Simulation summary

formula  symmetry  functional  magnetization M [μB per atom]
Cu3SiTe  Cmcm  r2SCAN+rVV10  0.00
WRh2O6  P321  r2SCANh  0.00